Calculations on Rb<sub>4</sub>PdPtC<sub>4</sub> (C2/m, No. 12) with PBE (remark: doubtful) yield a direction-averaged hole mass m<sub>h</sub> (harmonic mean) of 0.523 mₑ. With r2SCAN, we obtain for Sr<sub>3</sub>AlAs<sub>3</sub> (Cmce, No. 64) (ε_[100] = -1.5%, uniaxial) a direction-averaged hole mass m<sub>h</sub> (harmonic mean) of 0.531 mₑ, an energy relative to the unstrained structure of 1.599 meV per atom and a longitudinal stress in uniaxial tension (+) or compression (−) of -1.154 GPa. Calculations on PbZrO3 (P4mm) with GLLB-SC yield a direction-averaged hole mass m<sub>h</sub> (harmonic mean) of 0.706 mₑ. With PBE, we obtain for Sc<sub>5</sub>AlN<sub>6</sub> (R3, No. 146) a direction-averaged hole mass m<sub>h</sub> (harmonic mean) of 0.406 mₑ. With r2SCAN, we obtain for Pb3HfTi2O9 (Pmm2) (remark: doubtful) a direction-averaged hole mass m<sub>h</sub> (harmonic mean) of 0.545 mₑ. Calculations on ordered Ba0.5Ca0.5CO3 (R-3m) with PBEsol+D3(BJ) yield a direction-averaged hole mass m<sub>h</sub> (harmonic mean) of 2.117 mₑ. Calculations on ZnInGaTe<sub>4</sub> (C2, No. 5) with PBEsol (remark: doubtful: it relaxed to a cell whose proportions differ from the given one's by over 8%) yield a direction-averaged hole mass m<sub>h</sub> (harmonic mean) of 0.179 mₑ, an arithmetic mean of the Voigt and Reuss shear moduli of 18.72 GPa, a polycrystalline Young's modulus (Hill) of 47.15 GPa, an elastic stiffness constant C<sub>11</sub> of 50.67 GPa and an elastic stiffness constant C<sub>12</sub> of 29.41 GPa. With LDA, we obtain for Ca<sub>2</sub>ZrPbO<sub>6</sub> (P4/mmm, No. 123) a direction-averaged hole mass m<sub>h</sub> (harmonic mean) of 0.774 mₑ, an arithmetic mean of the Voigt and Reuss shear moduli of 70.74 GPa, a polycrystalline Young's modulus (Hill) of 185.1 GPa, an elastic stiffness constant C<sub>11</sub> of 253.6 GPa and an elastic stiffness constant C<sub>12</sub> of 153.2 GPa.